| Crystal | Space group | Case | Functional | Remark | Result |
|---|---|---|---|---|---|
| Zr2TiRh3 | No. 71 | ε_[001] = +4.5%, uniaxial | DFT-PBEsol | - | electronic density of states near the Fermi level (within about 0.2 eV) 0.425 states/eV per atom; strain-induced change in total energy 17.17 meV atom⁻¹; tension-positive uniaxial stress 7.533 GPa |
| HfZr7 | No. 71 | -1.2% (100) biaxial strain | SCAN+rVV10 | - | electronic density of states near the Fermi level (within about 0.2 eV) 0.989 states/eV per atom |
| LaOs2Ge2 | No. 139 | - | DFT-HSE06 | - | electronic density of states near the Fermi level (within about 0.2 eV) 0.358 states/eV per atom |
| CeYAu4In2 | P4/mmm | - | SOGGA11 | doubtful: the run may have ended in a false, metastable or unconverged electronic or spin state | electronic density of states near the Fermi level (within about 0.2 eV) 1.051 states/eV per atom; largest atomic spin magnetic moment 0.000 μ_B |
| TiNiCu4Al2 | Pmmm | +1% biaxial strain in the (010) plane | HSEsol | - | electronic density of states near the Fermi level (within about 0.2 eV) 0.412 states/eV per atom |
| InScSe2 | No. 123 | - | DFT-HSE06 | - | electronic density of states near the Fermi level (within about 0.2 eV) 0.539 states/eV per atom; average electron speed at the Fermi level 5.638 10⁵ m/s |
| BaCo2H6 | P6/mmm | - | DFT-PBEsol | - | electronic density of states near the Fermi level (within about 0.2 eV) 0.318 states/eV per atom; spin polarisation in the vicinity of the Fermi level -53.05 %; largest atomic spin magnetic moment 1.099 μ_B |
| Sb4AlP5 | No. 119 | lattice fixed to that of In4AlP5 | DFT-PBEsol | - | electronic density of states near the Fermi level (within about 0.2 eV) 0.471 states/eV per atom |
| Hf5Os4Co | P4/mmm | +1.5% biaxial strain in the (001) plane | DFT-r2SCAN | - | electronic density of states near the Fermi level (within about 0.2 eV) 0.297 states/eV per atom |
| Pb4CuSe2Te3 | No. 107 | - | DFT-PBEsol | - | electronic density of states near the Fermi level (within about 0.2 eV) 0.453 states/eV per atom |
| Ag5Cu3 | No. 107 | ε_[100] = -2%, uniaxial | MS0 | - | electronic density of states near the Fermi level (within about 0.2 eV) 0.253 states/eV per atom |
| WNi5Al4 | P4/mmm | - | HSEsol | - | electronic density of states near the Fermi level (within about 0.2 eV) 0.423 states/eV per atom |
| CdHg4Se2Te3 | C2/m | - | DFT-r2SCAN | - | electronic density of states near the Fermi level (within about 0.2 eV) 0.408 states/eV per atom |
| SnInO4 | No. 119 | -3.6% (110) biaxial strain | WC | - | electronic density of states near the Fermi level (within about 0.2 eV) 1.116 states/eV per atom |
| YZrPt2 | No. 123 | - | LDA (VWN) | - | electronic density of states near the Fermi level (within about 0.2 eV) 0.894 states/eV per atom; average electron speed at the Fermi level 4.273 10⁵ m/s |
| MnPd5 | Cmmm | - | WC | - | electronic density of states near the Fermi level (within about 0.2 eV) 1.169 states/eV per atom; spin polarisation in the vicinity of the Fermi level 14.82 %; largest atomic spin magnetic moment 3.841 μ_B |
| 1T-TaS2 | No. 164 | [11-20] axis strained by -2.25%, remaining dimensions unchanged | r2SCAN+D3(BJ) | - | electronic density of states near the Fermi level (within about 0.2 eV) 0.466 states/eV per atom; average electron speed at the Fermi level 5.625 10⁵ m/s; strain-induced change in total energy 5.865 meV atom⁻¹; tension-positive uniaxial stress -4.357 GPa |
| BaPbIrGe2 | No. 107 | - | optB88-vdW | - | electronic density of states near the Fermi level (within about 0.2 eV) 0.396 states/eV per atom |
| Bi4Sb3Se | No. 6 | lattice fixed to that of Bi4As3Se | DFT (LDA) | - | electronic density of states near the Fermi level (within about 0.2 eV) 0.421 states/eV per atom |
| WAs | I41md | - | DFT-r2SCAN | - | electronic density of states near the Fermi level (within about 0.2 eV) 0.591 states/eV per atom; average electron speed at the Fermi level 4.289 10⁵ m/s |
| RhCu | No. 221 | - | optB88-vdW | - | electronic density of states near the Fermi level (within about 0.2 eV) 1.365 states/eV per atom; average electron speed at the Fermi level 3.106 10⁵ m/s; spin polarisation in the vicinity of the Fermi level -31.48 %; largest atomic spin magnetic moment 0.766 μ_B |
| PtCuGaZn | No. 216 | lattice fixed to that of PtCuGaAl | DFT-r2SCAN | - | electronic density of states near the Fermi level (within about 0.2 eV) 0.266 states/eV per atom; average electron speed at the Fermi level 11.90 10⁵ m/s |
| Sr2Ir | No. 140 | - | DFT (LDA) | - | electronic density of states near the Fermi level (within about 0.2 eV) 0.498 states/eV per atom; GH 23.55 GPa; VRH Young's modulus 61.07 GPa; energy relative to the Fm-3m phase -19.03 meV atom⁻¹; Voigt-Reuss-Hill Poisson ratio ν_VRH 0.297; longitudinal acoustic velocity (polycrystalline average) 3.316 km s⁻¹ |
| Sc4ZrN5 | No. 87 | +1% (100) biaxial strain | DFT-HSE06 | - | electronic density of states near the Fermi level (within about 0.2 eV) 0.125 states/eV per atom; strain-induced change in total energy 3.570 meV atom⁻¹; avg. in-plane stress (+ = tension) 4.912 GPa |
| Mo3IrN | No. 221 | lattice fixed to that of Cr3IrN | DFT-PBEsol | - | electronic density of states near the Fermi level (within about 0.2 eV) 0.658 states/eV per atom; GH 344.4 GPa; VRH Young's modulus 897.3 GPa; elastic tensor component C11 1414 GPa; elastic tensor component C12 429.7 GPa; elastic tensor component C44 270.4 GPa |
| Cd5Sn3 | No. 123 | lattice fixed to that of In5Sn3 | TM | doubtful | electronic density of states near the Fermi level (within about 0.2 eV) 0.425 states/eV per atom |
| Pt2Ni3Pb4 | No. 156 | -2.25% (0001) biaxial strain | r2SCAN+SOC | - | electronic density of states near the Fermi level (within about 0.2 eV) 0.504 states/eV per atom; strain-induced change in total energy 13.01 meV atom⁻¹; avg. in-plane stress (+ = tension) -4.959 GPa |
| HfVMo2N2 | No. 38 | - | DFT (LDA) | - | electronic density of states near the Fermi level (within about 0.2 eV) 0.695 states/eV per atom |
| AgAuBi8 | No. 21 | lattice fixed to that of AgAuSn8 | DFT (LDA) | doubtful | electronic density of states near the Fermi level (within about 0.2 eV) 0.458 states/eV per atom |
| TiV2C2 | Immm | - | r2SCAN-L | - | electronic density of states near the Fermi level (within about 0.2 eV) 0.415 states/eV per atom |
| MoNi4Pd2Zn | No. 115 | - | LAK | - | electronic density of states near the Fermi level (within about 0.2 eV) 0.427 states/eV per atom |
| Ti3Co7 | C2/m | at 2.5 GPa | DFT-PBEsol | - | electronic density of states near the Fermi level (within about 0.2 eV) 1.081 states/eV per atom |